Calculated properties

HfZr3SSe7 [P3m1] / TM / hole effective mass (harmonic mean over directions) 0.284 m0
Ba2LiAuAs2 [P-6m2] / SevenNet-0 (machine-learned potential) / lowest zone-center optical phonon frequency (negative if imaginary) 53.00 cm-1
Ti6Ga2O [P-3m1] / HISS (remark: without LO-TO splitting) / ω_max(Γ) 498 cm-1
RuRh4Ga5 [P4/mmm], lattice fixed to that of RuRh4Al5 / r²SCAN (remark: without LO-TO splitting) / ω_max(Γ) 263 cm-1
ZnInGaTeS3 [P1] / MACE-MPA-0 (machine-learned potential) / G_Hill 21.09 GPa / polycrystalline Young's modulus (Hill) 53.80 GPa / highest zone-center phonon frequency of the computed cell 306.5 cm-1 / mixing enthalpy with respect to I-4 ZnInGaTe4 and I-4 ZnInGaS4 28.26 meV/atom / Poisson's ratio (Hill) 0.275 / speed of sound (longitudinal, polycrystalline) 3.970 km s⁻¹
Cs2LiIrCl6 [P-3m1] / GW (G₀W₀@HSE06) / calculated band-gap energy 5.00 eV
CaZrCo2 [P4/mmm] / HSE06 (remark: doubtful) / N(E) within ~0.2 eV of EF 0.625 states/eV per atom
InGa2N2Sb [P1] / GGA-PBEsol (remark: doubtful: it relaxed to a cell whose proportions differ from the given one's by over 8%) / V/N 17.1 Å^3/atom
Ni2PtFe [P4/mmm] / PET-OMat-S (machine-learned potential) / highest zone-center phonon frequency of the computed cell 260.7 cm-1 / mixing enthalpy with respect to Pm-3m Ni3Fe and Pm-3m Pt3Fe -46.17 meV/atom
FeRhPt4 [Amm2], on the lattice of FeRhNi4 / GGA-PBEsol / N(E) within ~0.2 eV of EF 1.019 states/eV per atom / spin polarization near EF 26.62 % / largest local spin magnetic moment μ_spin 2.468 Bohr magnetons
AgAl3 [C2/c] / r²SCAN / bulk resistivity at room temperature 7.3 μΩ cm
Sn4Te4SeS [P2/m] / LDA / V/N 27.8 Å^3/atom
CdSiBr6 [R-3] / HSE06 / calculated band-gap energy 2.23 eV
Y6Al2C [Fm-3m] / r²SCAN / speed of sound (longitudinal, polycrystalline) 5.308 km s⁻¹ / polycrystalline transverse sound velocity 3.248 km s⁻¹ / Debye temperature from elastic constants 363.3 K
Ba3OSe2 [P-3m1] / r2SCAN0 / calculated minimum direct energy gap 3.865 eV
NbNi2 [Cmcm], +0.8% biaxial strain in the (001) plane / LAK / N(E) within ~0.2 eV of EF 0.532 states/eV per atom
HfGa5 [Cmmm], lattice fixed to that of HfAl5 / PET-MAD-S 1.6 (machine-learned potential) / lowest zone-center optical phonon frequency (negative if imaginary) 52.08 cm-1
TaTiN2 [Cmc21] / r²SCAN / formation energy from the elements -1.45 eV atom⁻¹
trimanganese silicide [P63/mmc], lattice fixed to that of Mn3Ge / vdW-DF2 / N(E) within ~0.2 eV of EF 1.096 states/eV per atom / spin polarization near EF 14.06 % / largest local spin magnetic moment μ_spin 1.623 Bohr magnetons; vs experiment: unstrained Mn3Si (D0_3, Fm-3m): ordered moment = 1.72 μB (for Mn, 4.2 K, C site)
Rb2K2OBr2 [I4/mmm] / vdW-DF2 / formation energy from the elements -1.78 eV atom⁻¹
MgLa2SnO6 [R-3], uniaxially strained by +0.8% along [0001] / PET-OMAD-S+D3(BJ) (machine-learned potential) / lowest zone-center optical phonon frequency (negative if imaginary) 73.19 cm-1
RbGaH [R-3m] / HSE06 / calculated band-gap energy 0.00 eV
CaMgTe2 [R-3m] / GGA-PBEsol / incompressibility 45 GPa
GeSiC2 [P-4m2], ε_biax = -1.2% in the (001) plane / GGA-PBEsol / lowest zone-center optical phonon frequency (negative if imaginary) 281.1 cm-1 / lattice thermal conductivity at 300 K, averaged over x, y and z 232.8 W m⁻¹ K⁻¹ / lattice thermal conductivity κ⊥ (normal to c) at 300 K 253.0 W m⁻¹ K⁻¹ / c-axis component of the lattice thermal conductivity tensor at 300 K 192.3 W m⁻¹ K⁻¹ / mean κ_lat of the monoisotopic crystal at T = 300 K 365.6 W m⁻¹ K⁻¹